Within hybrid DFT (HSE06), orthorhombic B1 Cs1 O2 (#36) is found to have a bulk modulus K at the HSE06 level of 34 GPa, an elastic shear modulus μ at the HSE06 level of 13 GPa and a Young's modulus E from the HSE06 hybrid functional of 34 GPa. WB3P5 (P63mc) was studied in hybrid DFT (HSE06), where its bulk modulus K at the HSE06 level equals 172 GPa, its elastic shear modulus μ at the HSE06 level equals 146 GPa and its Young's modulus E from the HSE06 hybrid functional equals 342 GPa. Within hybrid DFT (HSE06), orthorhombic Cu1 O2 Rb1 (#63) is found to have a bulk modulus K at the HSE06 level of 36 GPa, an elastic shear modulus μ at the HSE06 level of 17 GPa and a Young's modulus E from the HSE06 hybrid functional of 43 GPa. CsZn2(BO3)F2 (R32) was studied in hybrid DFT (HSE06) (remark: relaxed again to a c axis 12% longer than its try's), where its bulk modulus K at the HSE06 level equals 31 GPa, its elastic shear modulus μ at the HSE06 level equals 17 GPa and its Young's modulus E from the HSE06 hybrid functional equals 43 GPa.